[r²SCAN+D4] fcc Mg(311) slab, 5.4 Å thick film: workfunction = 3.8 eV; vs measured: Mg (hcp, P63/mmc): work function = 3.66 eV
[PBEsol] AuIn4 (C2/m), (100) surface, 6.0 Å film: mean density of states in a window of roughly ±0.2 eV centred on E_F = 0.472 states/eV per atom
[PBEsol] ordered Sn0.5Si0.5O2 (C2221, orthorhombic): electron effective mass m* = 0.55 mₑ
[optB88-vdW] rock-salt MnO(001) slab (Fm-3m, cubic), 8.7 Å thick film (remark: not the ground state): magnetic moment = 2.4 μB per atom
[PBEsol] α-V2O5 (Pmmn), (010) surface, 11.6 Å film: γ_surf = 0.7 J/m2
[PBEsol] ordered W0.5Mo0.5Si2 (Cmmm, orthorhombic): mean density of states in a window of roughly ±0.2 eV centred on E_F = 0.081 states/eV per atom
[PBE0@PBE] β-SiC(110) slab, H-terminated 7.7 Å slab: EA = 2.4 eV
[LDA] C54 TiSi2(100) slab (Fddd, orthorhombic), 6.0 Å thick film: calculated energy band gap = 0.0 eV; vs measured: bulk TiSi2 (face-centred orthorhombic, Fddd): band gap = 0 eV (a metal, no gap)